First-principles data

DFT (r2SCAN) run on cadmium magnesium oxide CdMg4O5 (I-4m2, no. 119) finished: frequency of the lowest Γ-point optical mode (negative values denote imaginary frequencies) = 77.75 cm⁻¹, average electronic part of the relative permittivity = 3.243, polarization-averaged long-wavelength refractive index = 1.801, birefringence (n_e − n_o) = -0.011
DFT (PBEsol) run on tantalum molybdenum oxide Ta2MoO8 (Cmm2, no. 35), in the V2MoO8 lattice finished: frequency of the lowest Γ-point optical mode (negative values denote imaginary frequencies) = -234.9 cm⁻¹, average electronic part of the relative permittivity = 5.157, polarization-averaged long-wavelength refractive index = 2.271
PET-MAD-S 1.6 (machine-learned potential) run on intermetallic Mo2Al3 (P4/m, no. 83) finished: frequency of the lowest Γ-point optical mode (negative values denote imaginary frequencies) = 143.3 cm⁻¹
MACE-MPA-0 (machine-learned potential) run on titanium gallium boride TiGaB (P-6m2, no. 187), (0001) biaxial strain, ε = -0.5% finished: frequency of the lowest Γ-point optical mode (negative values denote imaginary frequencies) = 132.7 cm⁻¹
PET-OMAD-S (machine-learned potential) run on intermetallic PtAg3 (Pm-3m, no. 221) finished: frequency of the lowest Γ-point optical mode (negative values denote imaginary frequencies) = 113.1 cm⁻¹
r²SCAN+D3(BJ) run on SbN9 (R-3, no. 148), pressure: 6 GPa finished: frequency of the lowest Γ-point optical mode (negative values denote imaginary frequencies) = 80.54 cm⁻¹
SevenNet-0+D3(BJ) (machine-learned potential) run on O1-NiO2 (P-3m1), -1.6% uniaxial strain along [1-100] finished: frequency of the lowest Γ-point optical mode (negative values denote imaginary frequencies) = 363.9 cm⁻¹
DFT (r2SCAN) run on molybdenum trichloride (R-3c, no. 167) finished: frequency of the lowest Γ-point optical mode (negative values denote imaginary frequencies) = 112.1 cm⁻¹
PET-OMat-S (machine-learned potential) run on titanium aluminum carbide Ti2AlC (R-3m, no. 166), (11-20) biaxial strain, ε = -1.5% finished: frequency of the lowest Γ-point optical mode (negative values denote imaginary frequencies) = 186.7 cm⁻¹
DFT (PBEsol) run on intermetallic ScNbMoGa (P4mm, no. 99), (110) biaxial strain, ε = -0.5% finished: frequency of the lowest Γ-point optical mode (negative values denote imaginary frequencies) = 125.9 cm⁻¹
DFT (PBEsol) run on GaPS2Se2 (C2, no. 5) finished: frequency of the lowest Γ-point optical mode (negative values denote imaginary frequencies) = 53.68 cm⁻¹, average electronic part of the relative permittivity = 6.878, mean κ_lat (T = 300 K) = 2.670 W/(m K), Tr(κ_L)/3 at 300 K with zero isotopic mass variance = 2.716 W/(m K), polarization-averaged long-wavelength refractive index = 2.623
SevenNet-0 (machine-learned potential) run on NbTaC (P21/m) finished: frequency of the lowest Γ-point optical mode (negative values denote imaginary frequencies) = 117.0 cm⁻¹
DFT (PBEsol) run on AlIn3SbAs3 (Pm, no. 6) finished: frequency of the lowest Γ-point optical mode (negative values denote imaginary frequencies) = 26.03 cm⁻¹
DFT (r2SCAN) run on NaCl-type chromium monocarbide, (110) biaxial strain, ε = -0.8% finished: frequency of the lowest Γ-point optical mode (negative values denote imaginary frequencies) = 434.0 cm⁻¹
SevenNet-0 (machine-learned potential) run on Cd4Hg2S3TeSe2 (Cm, no. 8) finished: frequency of the lowest Γ-point optical mode (negative values denote imaginary frequencies) = 24.38 cm⁻¹
hybrid DFT (HSE06) run on Sr3NF3 (P2_1/m, no. 11) finished: frequency of the lowest Γ-point optical mode (negative values denote imaginary frequencies) = 58.84 cm⁻¹
hybrid DFT (HSE06) run on scandium tin telluride ScSnTe (P4/nmm, no. 129), ε_biax = +1% in the (001) plane, all other strains zero finished: frequency of the lowest Γ-point optical mode (negative values denote imaginary frequencies) = -26.32 cm⁻¹
DFT (PBEsol) run on intermetallic Zr3Sc3Ru2Rh4 (I4/mmm, no. 139) finished: frequency of the lowest Γ-point optical mode (negative values denote imaginary frequencies) = 89.37 cm⁻¹
hybrid DFT (HSE06) run on Lu4S4TeSe (C2/m), on the lattice of Y4S4TeSe finished: frequency of the lowest Γ-point optical mode (negative values denote imaginary frequencies) = 26.94 cm⁻¹
DFT (PBEsol) run on RuAl2 (I4/mmm), +2.25% uniaxial strain along [001] finished: frequency of the lowest Γ-point optical mode (negative values denote imaginary frequencies) = 242.3 cm⁻¹
DFT (PBEsol) run on yttrium scandium oxide Y3ScO6 (R-3, no. 148) finished: frequency of the lowest Γ-point optical mode (negative values denote imaginary frequencies) = 105.4 cm⁻¹, average electronic part of the relative permittivity = 4.194, polarization-averaged long-wavelength refractive index = 2.048, birefringence (n_e − n_o) = -0.022
DFT (PBEsol) run on Mo5RuCuAl (Pmm2) finished: frequency of the lowest Γ-point optical mode (negative values denote imaginary frequencies) = 137.0 cm⁻¹, total EPC strength λ = 0.515, electronic MFP λ_e (T = 300 K) = 4.065 nm
DFT (r2SCAN) run on YScCu2O2Te2 (P4mm, no. 99) finished: frequency of the lowest Γ-point optical mode (negative values denote imaginary frequencies) = 47.04 cm⁻¹
DFT (r2SCAN) run on magnesium mercury zinc sulfide MgHg2ZnS4 (R3m, no. 160) finished: frequency of the lowest Γ-point optical mode (negative values denote imaginary frequencies) = 21.37 cm⁻¹, lattice thermal conductivity perpendicular to the c axis at 300 K = 2.725 W/(m K)